Computed values

crystal & case & method & remark & electron binding energy of occupied level 1, numbered downward from the highest with degenerate levels taken together [eV] & electron binding energy of occupied level 2, numbered downward from the highest with degenerate levels taken together [eV] & electron binding energy of occupied level 3, numbered downward from the highest with degenerate levels taken together [eV] & electron binding energy of occupied level 4, numbered downward from the highest with degenerate levels taken together [eV] & electron binding energy of occupied level 5, numbered downward from the highest with degenerate levels taken together [eV] & electron binding energy of occupied level 6, numbered downward from the highest with degenerate levels taken together [eV] \\
\hline
gaseous MoO2(OMe)2 & name: dimethoxodioxomolybdenum & G0W0@ωB97X-D3(BJ)//ωB97X-D3(BJ) & not checked against measurements & 11.1 & 11.4 & 11.7 & 12.7 & 13.4 & 14.2 \\
gaseous BMe3(OH2) & name: aquatrimethylboron & G0W0@ωB97X-D3(BJ)//ωB97X-D3(BJ) & - & 10.5 & 12.5 & 12.8 & 13.0 & 14.0 & 14.5 \\
gaseous WI5 & name: tungsten pentaiodide & G0W0@ωB97X-D3(BJ)//ωB97X-D3(BJ) & not checked against measurements & 8.0 & 8.2 & 8.4 & 9.1 & 9.3 & 9.6 \\
gaseous Ge(NMe2) & name: (dimethylamido)germanium & G0W0@ωB97X-D3(BJ)//ωB97X-D3(BJ) & not checked against measurements & 6.7 & 9.1 & 10.2 & 10.8 & 13.3 & 14.0 \\
gaseous SiH3Et & name: ethylsilane & G0W0@ωB97X-D3(BJ)//ωB97X-D3(BJ) & - & 11.2 & 12.2 & 13.1 & 13.5 & 14.9 & 15.7 \\
gaseous C2HF5 & name: pentafluoroethane & G0W0@ωB97X-D3(BJ)//ωB97X-D3(BJ) & - & 13.8 & 15.8 & 15.9 & 16.5 & 16.9 & 17.6 \\
gaseous SiH3(CH2SiMe3) & name: (trimethylsilylmethyl)silane & G0W0@ωB97X-D3(BJ)//ωB97X-D3(BJ) & - & 10.5 & 10.9 & 12.0 & 12.1 & 12.6 & 13.6 \\
gaseous NbHEt4 & name: tetraethylhydridoniobium & G0W0@ωB97X-D3(BJ)//ωB97X-D3(BJ) & not checked against measurements & 8.7 & 9.2 & 9.8 & 11.8 & 12.5 & 12.7 \\